Computed values

When tetragonal HfTiNi₂Cu₂In₂ [P4̄m2, tetragonal] is calculated with HSE06, the average DOS within approximately ±0.4 eV of the Fermi level is 0.329 states/eV per atom. We ran HSEsol on a neutral Al monovacancy in trigonal Sr₃Al₂SnO₉ [P3̄m1, trigonal] (45-atom supercell) and found that its average DOS within approximately ±0.4 eV of the Fermi level is 0.475 states/eV per atom. When Al substituting for Sn in Y4SnBi2 [I-42d] (1 in 4) is calculated with HSE06, the average DOS within approximately ±0.4 eV of the Fermi level is 0.768 states/eV per atom. We ran PBEsol on Ru2Te3 [R-3] and found that its average DOS within approximately ±0.4 eV of the Fermi level is 0.731 states/eV per atom, its G_Hill is 17.21 GPa, its Young's modulus (Voigt–Reuss–Hill average) is 48.34 GPa, its C11 is 119.0 GPa, its C12 is 91.16 GPa and its C13 is 56.28 GPa. We ran r2SCAN on a neutral Y monovacancy in tetragonal YZnRhGe₂ [I4̄m2, tetragonal] (25-atom supercell) and found that its average DOS within approximately ±0.4 eV of the Fermi level is 0.486 states/eV per atom. We ran r2SCAN on orthorhombic Mn₂CoB₂ [Cmmm, orthorhombic] and found that its average DOS within approximately ±0.4 eV of the Fermi level is 0.352 states/eV per atom, its DOS spin polarization near EF is 33.53 % and its maximum local spin moment is 2.806 Bohr magnetons. When a Cd dopant on a Rh site (site 2 of 2) in orthorhombic NbRh [Pmma, orthorhombic] (16.7% Cd-doped) is calculated with r2SCAN, the average DOS within approximately ±0.4 eV of the Fermi level is 0.756 states/eV per atom. We ran HSEsol on hexagonal BaGa [P6₃/mmc, hexagonal] and found that its average DOS within approximately ±0.4 eV of the Fermi level is 0.825 states/eV per atom.